We ran r²SCAN on Cs2PuTa3O12 [R-3m] and found that its abs(m_spin) on Pu (SOC) is 1.08 μ_B.

We ran HSE06 on YNiCuSn [F-43m] and found that its calculated energy gap is 0.0 eV.